Computed values

Task: estimate the r²SCAN ΔSCF on r²SCAN+rVV10 geometries result for a surface O atom (bonded to 3 Hf, and to Zr of the adsorbate; 1.1 Å below the adsorbate-free surface's top heavy atom) beside the adsorbed product of the step O-H* + ZrCp(NMe2)3 → O-Zr(C5H5)(NMe2)2* + HNMe2 on hydroxylated monoclinic HfO2(-111), with 2.3 terminal OH and 2.3 bridging OH per nm² (coverage 0.76 per nm²) (remark: its lab check passed, but had no case like this; the product may have lower forms).
Answer: binding energy E_b of the oxygen 1s level with respect to the vacuum level of the surface without adsorbates (calibrated to one measured line) 535.12 eV, ΔBE(O 1s) vs. the substrate peak -0.09 eV, O 1s XPS shift due to initial-state effects, measured from the substrate's own peak -0.03 eV and final-state contribution to the O 1s core-level shift relative to the substrate peak -0.06 eV